Computed values

According to MACE-MPA-0 (machine-learned potential), Al$_{4}$SiO$_{8}$ (C2/m) has an enthalpy of formation of -3.08 eV per atom.

According to DFT (PBE), the P$_{\mathrm{S}}$ defect (next to 3 Cd and 1 Mg) in MgCd$_{2}$S$_{2}$Se (Cm) ((11$\bar{2}$0) biaxial strain ε$_{∥}$ = -2.4% (ordered-cell indexing), 1 of 8 sublattice sites) (remark: doubtful: it includes the strain energy of another functional's geometry) has an energy of substitution of 2.64 eV.

According to DFT-LDA, Ge substituting for B (site 3 of 5) in GaB5P3As3 (P3m1) (1 in 15) has a near-Fermi-level density of states (DOS, window half-width ≈ 0.4 eV) of 0.138 states/eV per atom.

At the DFT (PBE) level, the neutral V$_{\mathrm{Ni}}$ defect in Co$_{2}$NiAl$_{3}$ intermetallic (P$\bar{3}$m1) (cell size N$_{atoms}$ = 36) shows a near-Fermi-level density of states (DOS, window half-width ≈ 0.4 eV) of 0.565 states/eV per atom, a degree of spin polarisation around E$_{F}$ of 4.14 % and a maximum local spin moment of 0.379 μB.